First-principles data

Compound & Symmetry & System & Theory & Remark & Result \\
\hline
HfTa$_5$C$_6$ (hafnium tantalum carbide) & No. 123 & - & LDA & - & density of states within about 0.4 eV of the Fermi energy 0.301 states/eV per atom \\
SnC6Si & I-4 & - & GFN1-xTB (tight binding) & - & elastic stiffness coefficient c$_{33}$ 320.9 GPa; elastic stiffness coefficient c$_{44}$ 241.6 GPa; largest normal-mode wavenumber at the simulation cell's Brillouin-zone center 1057 cm^-1; Poisson's ratio (Hill) 0.254; empirically estimated Vickers hardness 25.68 GPa; polycrystalline longitudinal elastic wave velocity v$_l$ 9.796 km s⁻¹ \\
Y$_2$H$_2$BrI$_3$ & No. 156 & neutral Li interstitial defect ($\mathrm{Li_{i}}$), pure-element reservoirs, 32-atom supercell & HSE06+D3(BJ) & doubtful: it includes the strain energy of another functional's geometry & E$_f$ 0.55 eV \\
ordered CdSe$_{0.5}$Te$_{0.5}$ & No. 156 & Te-site S (STe), 1 out of 9 & r²SCAN+rVV10 & - & substitution energy E$_{sub}$ -0.68 eV \\
Ti3NbC2N2 & R3m & - & PET-MAD-S 1.6 (machine-learned potential) & - & cell volume per atom 10.2 Å^3/atom \\
Ca$_6$HfSe$_2$S$_6$ & No. 225 & - & HSE & - & m$_h$* (harmonic average over directions) 0.615 mₑ; enthalpy of mixing ΔH$_{mix}$ from the Fm-3m end members Ca$_6$HfS$_8$ and Ca$_6$HfSe$_8$ 12.49 meV per atom \\
Lu2ZrTiO7 & Imma & - & optB88-vdW & - & calculated band gap E$_g$ 2.51 eV \\
intermetallic PtPd$_9$Bi$_2$ & No. 123 & Pd-site Ni (NiPd) (site 2 of 4), 1 out of 18 & GGA-PBEsol & - & substitution energy E$_{sub}$ 0.67 eV \\
intermetallic Sr$_2$MgSn(110) surface & No. 225 & thickness t = 8.5 Å & r²SCAN & - & average distance from each atom to its closest neighbor 3.483 Å; film thickness (nucleus to nucleus) 5.989 Å; shortest nearest-neighbor distance 3.438 Å \\
intermetallic LaIr$_3$Ni$_2$ & No. 191 & neutral La vacancy (VLa), supercell of 36 atoms & HSE & - & density of states within about 0.4 eV of the Fermi energy 0.612 states/eV per atom \\
intermetallic Ca$_6$Mg$_5$Al & No. 12 & Mg-site Mn (MnMg) (site 1 of 3), 1 out of 10 & PBEsol+SOC & - & density of states within about 0.4 eV of the Fermi energy 0.816 states/eV per atom; M$_{tot}$ per cell 4.095 μ_B; largest atomic spin magnetic moment 4.003 μ_B; largest single-atom μ$_{orb}$ (magnitude) 0.021 μ_B \\
ScAgAs2 & P4/nmm & (101) surface, 10.7 Å film & r²SCAN & - & E$_{surf}$ 1.05 J m-2 \\